compound	symmetry	case	method	remark	result
the gas-phase dissociative electron attachment e⁻ + GaH(OH) → GaH⁻ + OH	-	-	r2SCAN-D4//ωB97X-D3(BJ)	not checked against measurements	0 K thermochemical threshold energy 2.79 eV
clean (0001) surface of ruthenium	-	reaction Ru(EtCp)2 → C14H17Ru* + H* (by C-H scission; Ru(EtCp)2 = bis(ethylcyclopentadienyl)ruthenium) at a full inhibitor layer of butanethiol (bound by BuSH → C4H9S* + ½ H2; 5.7 per nm²), less one molecule per cell,, 1.57 nm² cell	r2SCAN+rVV10	not checked against measurements; an unconfirmed saddle	TS energy relative to separated reactants 0.34 eV; barrier height measured from the adsorbed state 1.02 eV; shift of the transition-state energy by the inhibitor, inhibited less uninhibited surface, each at its best site 2.64 eV
one added water molecule (whole or as two hydroxyls) in amorphous Ga-Zn oxide (Ga:Zn = 1:5)	-	at a site beside a void where it rests at charge 0 as two hydroxyls, with O bonded to Ga at 1.89 Å, Zn at 1.98 Å, and O bonded to Zn at 1.95 Å, Zn at 2.02 Å, Zn at 2.11 Å, Fermi level at the conduction band minimum, against water vapour	HSE	a learned potential made the glass; not checked against measurements, and a related check on crystals missed; without dispersion; one site in one model	formation energy of the defect in the 0 charge state -1.73 eV
monoclinic HfO2	P21/c	interstitial Ru, net spin 2 μB at charge +4 and 1 μB at charge +3	HISS	an unsure charge correction	mass-weighted structural difference ΔQ = (Σ m_i ΔR_i²)^½ between charge states +4 and +3 2.21 amu^½ Å; max. atomic displacement, +4/+3 0.12 angstrom
Si(100)-(2×1), with one OH and one H on each dimer, and every OH on the same side of the row	-	band of the Si-O stretch of OH bonded to Si (one mode per cell) at the reacting site after the step O-H* + Hf(NEtMe)4 → O-Hf(NEtMe)3* + HNEtMe, 1.2 nm² cell	r2SCAN+rVV10	not checked against measurements; this method's intensities are noisy on Si and Ge, and weak ones by twofold or more; the product may have lower forms	infrared band strength per cell for out-of-plane polarisation 15 km/mol
an isolated pair of neutral Ge and Pb atoms	-	lowest electronic state found, relative to the separate atoms	scalar-relativistic r2SCAN	not checked against measurements; lacks spin-orbit coupling, which matters here	V(r = 1.1 Å) 135.9 eV; V(r = 1.2 Å) 85.55 eV; V(r = 1.3 Å) 54.25 eV; V(r = 1.4 Å) 34.41 eV; V(r = 1.5 Å) 21.62 eV; V(r = 1.6 Å) 13.27 eV
Co(PF3)* → Co* + PF3* on the Co(0001) surface	-	-	optB88-vdW//rev-vdW-DF2	this method puts whole depositions too far uphill; a bond is so stretched that an adsorbate may be little more than its pieces; a ligand is bound by another atom than usual	energy change of the surface reaction, each species adsorbed on its own -0.09 eV
gas-phase reaction PMe2(tBu) → PMe2 + tBu	-	-	PBE0-D3(BJ)	-	bond dissociation energy at 298 K (as an enthalpy) 257.7 kJ/mol; entropy change of the reaction at 298 K and 1 bar 204 J/(mol K)
β-ZrF4(100)	-	ligand transfer F* + AlCl(CH3)2 → Cl* + AlF(CH3)2, which hands Cl to a top Zr atom (originally bonded to 6 F), 1.54 nm² cell	rev-vdW-DF2//r2SCAN+rVV10	r2SCAN+rVV10 missed its lab check on barriers; a higher saddle may lie on the way; a lower path may exist	barrier height measured from the adsorbed state 0.25 eV; TS energy relative to separated reactants -1.15 eV; activation energy of the reverse reaction, measured from the adsorbed products 0.21 eV; largest cumulative energy rise from any state to a later one on the reaction and desorption pathway 1.44 eV
substitutional Hf–Te vacancy complex, with Hf at the Mo site, in freestanding monolayer 2H-MoTe2	-	-	rev-vdW-DF2	such values missed their lab check	(-1/-2) charge transition level above the VBM 1.06 eV; (-1/-2) charge transition level below the CBM 0.05 eV; (-1/-2) transition level referenced to vacuum -4.02 eV
bare RuAl(110)	-	O atom (bonded to C, and to Al and Ru of the surface) of intact adsorbed HCOOH, coverage 1.00 per nm²	PBEsol ΔSCF on r2SCAN+rVV10 geometries	not checked against measurements; at best metastable, as a reacted form is lower	O 1s binding energy shift relative to O bonded to C in gas-phase HCOOH (work function of the adsorbate-free surface added) -2.60 eV
gas-phase ion-pair formation e⁻ + C2HF3 → CF2=CH⁺ + F⁻ + e⁻	-	parent molecule: trifluoroethylene	r2SCAN-D4//ωB97X-D3(BJ)	not checked against measurements; a ground state's spin is unsure	0 K thermochemical threshold energy 11.74 eV
fifth transition state in the aqueous cleavage of the Hf-O bond of Hf(OH)2F-OHf(OH)3 (a cluster model of HfO2) by H2O2 (keeping its O-O bond)	-	3 further explicit waters, etchant at 1 mol/L, a path on which the metal first binds the new group; at this point: Hf-O breaks	ωB97M-V/SMD//B3LYP-D4	-	Wiberg bond index (WBI) for the Hf-O bond to the departing group 0.06; intrinsic atomic orbital (IAO) charge on the Hf center 1.85 e; IAO atomic charge on the departing O atom -0.69 e
electron-induced loss of a singly charged iodine cation from gas-phase SiClBr2I leaving neutral SiClBr2 and 2 free electrons	-	-	ωB97M-V//ωB97X-D3(BJ)	not checked against measurements	0 K thermochemical threshold energy 13.30 eV
amorphous Ru37Ta37N26 with one added Ta atom	-	relaxed from the largest voids, mean over sites	r²SCAN	this method missed its lab check; a learned potential made the glass; single hops understate the barrier to diffusion	E_m of the easiest single hop 2.04 eV; formation energy of the saddle-point configuration of the lowest-barrier hop, with μ_Ta = E(bulk Ta) 2.28 eV
amorphous gallium zinc oxide (5:1 Ga:Zn) with one O replaced by N	-	at an O site originally bonded to Ga at 1.81 Å, Ga at 1.87 Å, Ga at 1.96 Å	HSE	a learned potential made the glass; not checked against measurements, and a related check on crystals missed; the RPA puts such levels lower in energy; one site in one model	(+1/-1) charge transition level below the CBM 1.64 eV
OH-terminated amorphous SiO2 (4.1 OH nm⁻²)	-	MoO2Br2 adsorbed on a full inhibitor layer of bis(dimethylamino)dimethylsilane (bound by SiMe2(NMe2)2 + H* → SiC4H12N* + C2H7N; 2.1 per nm²), less one molecule per cell,, 1.45 nm² cell	rev-vdW-DF2//r2SCAN+rVV10	not checked against measurements; one patch of a glass that a learned potential made; the reference layer relaxed to a lower form; the slab has a lower form	ΔE_ads for the molecularly adsorbed state (negative = stable) -0.61 eV
CHCHNH2* → CHCHNH* + H* on Al/Ni-terminated NiAl(110)	-	-	harmonic transition-state theory on r2SCAN+rVV10//rev-vdW-DF2	the same calculation in rev-vdW-DF2 missed its lab check on barriers	log10(k_1/s⁻¹), forward step, T = 200 °C 7.6; log10(k_1/s⁻¹), forward step, T = 300 °C 8.6; log10(k_1/s⁻¹), forward step, T = 400 °C 9.3; log10 of the backward rate constant in site⁻¹ s⁻¹ at 300 °C and unit coverages 4.2
Al0.75Sc0.25N constrained to the flat-layered hexagonal structure and containing 18.8% Zn on a cation basis plus compensating V_N on 6.25% of the N sublattice	-	stress-free, one quasi-random Al27Sc12Zn9N45 cell	HSE06 on r2SCAN+rVV10 geometries	this method missed its lab check	computed bandgap (counting any defect levels) 1.86 eV
gaseous SnMe3(GeH3)	-	name: (germyl)trimethyltin	ωB97M-V without VV10//ωB97X-D3(BJ)	-	net dipole moment 1.11 D
amorphous Si3N4 film surface with NH2 and NH site densities of 4.3 and 4.3 nm⁻², respectively	-	reaction N-H* + HfCp(OMe)3 → N-Hf(C5H5)(OMe)2* + MeOH (HfCp(OMe)3 = (cyclopentadienyl)trimethoxohafnium) at a full inhibitor layer of acetylacetone (enol) (bound by Hacac + NH2* → C5H7O2* + NH3; 3.4 per nm²), less one molecule per cell,, 1.16 nm² cell, gas at 10 Pa	transition-state theory on r2SCAN+rVV10	not checked against measurements; its edge-sharing tetrahedra may be unusually reactive; one patch of a glass that a learned potential made; the slab has a lower form; with estimated vibrations	Arrhenius E_a of the reaction from the adsorbed state at 250 °C 1.78 eV; log10 of the pre-exponential factor for the reaction from the adsorbed state in s⁻¹ at 250 °C 13.1; lg(k/s⁻¹) for the reaction starting from the adsorbed state, 250 °C -4.0; log10(k_−1/s⁻¹) for the reverse step at 250 °C 8.1; log10 of the reactive uptake coefficient at 250 °C -19.0
gas-phase formation of SiH2Cl2 and BH2Cl from SiHCl3 and BH3 via ligand exchange	-	-	ωB97M-V//ωB97X-D3(BJ)	not checked against measurements	ΔH‡(298 K) relative to separated reactants on the singlet surface 50.1 kJ/mol
gaseous SnCl2(py)	-	name: dichloro(pyridine)tin	ωB97M-V//ωB97X-D3(BJ)	not checked against measurements	ionisation energy (vertical) 8.76 eV; adiabatic ionization energy 8.19 eV; EA_v 0.49 eV; adiabatic electron affinity 1.01 eV; vertical photodetachment energy of the anion 1.36 eV
formation of Mo(NH2)* and H2O* from Mo(NH2)(OH)* and H* on the (001) facet of β-Mo2N terminated by both molybdenum and nitrogen	-	-	RPBE//rev-vdW-DF2	this method puts whole depositions too far uphill; the program warned about an electronic state	energy change of the surface reaction, each species adsorbed on its own 1.68 eV